compound; symmetry; theory; bare plasma frequency ω_pl [eV]; r.m.s. Fermi speed [×10⁵ m/s]; ρ_0 × λ [×10⁻¹⁶ Ω m²]; minimum plasma energy ħω_p [eV]; highest plasma frequency ω_p in any direction [eV]; electrical resistivity times electron mean free path (ρ·λ) for transport along the best axis [×10⁻¹⁶ Ω m²]
monoclinic Sr2Al; C2/m, #12; r²SCAN; 1.49; 2.76; 66.3; 1.21; 1.81; 49.4
monoclinic FeAl2Si2; C2/m, #12; r²SCAN; 3.69; 5.26; 20.0; 3.16; 3.99; 16.7
rhombohedral BaAl; R-3m, #166; r²SCAN+rVV10; 1.45; 2.92; 71.9; 1.37; 1.48; 66.9
monoclinic Y2GaGe; P21/m, #11; r²SCAN; 2.50; 4.02; 33.8; 1.05; 3.96; 13.8
orthorhombic La3CuO; Cmcm, #63; r²SCAN; 1.97; 2.42; 33.7; 1.62; 2.32; 24.4
BaSrAu; C2/m; r²SCAN+rVV10; 1.13; 2.06; 86.9; 0.85; 1.26; 73.0
orthorhombic La2AlTe; Cmcm, #63; r²SCAN+rVV10; 2.12; 3.81; 44.0; 0.68; 2.98; 22.9
monoclinic Sr6CaMg2; C2/m, #12; r²SCAN; 1.95; 2.63; 37.3; 1.63; 2.23; 29.8